Calculated properties

Q: What does r²SCAN give for monoclinic P21/c HfO2 with 6.25% cation-site Nd doping and 1.56% of O sites vacant for charge compensation (Hf30Nd2O63 SQS supercell, one configuration, matched to the polar phase's (001) plane at +2% biaxial strain, own lowest-energy orientation) (remark: not checked against measurements)?
A: The shortest pseudocubic lattice parameter is 5.155 angstrom, the intermediate pseudo-cubic cell parameter is 5.158 angstrom and the max(apc, bpc, cpc) is 5.380 angstrom.

Q: What does r2SCAN+rVV10//rev-vdW-DF2 give for the reaction CHCHC* + O* → CCHC* + OH* on the Rh(111) surface (remark: the same calculation in rev-vdW-DF2 missed its lab check; the slab's lower magnetic state isn't used)?
A: The ETS − EIS, with the reactants adsorbed separately as the initial state is 1.62 eV.

Task: estimate the RPBE on rescaled r2SCAN geometries result for the In_Ag–Pt_Ag defect pair in Ag (Fm-3m) (108-site supercell, pair separation 2.78 Å, lattice-site separation 2.90 Å, 4 common host neighbors) (remark: the same calculation in r2SCAN missed its lab check on indium's pairs in Cu and Ag).
Answer: binding energy (positive for attraction) 0.106 eV

Q: What does r2SCAN-D4//ωB97X-D3(BJ) give for the gas-phase DEA channel AsH(NH2) + e⁻ → AsH⁻ + NH2 (remark: not checked against measurements)?
A: The 0 K thermochemical threshold energy is 1.60 eV.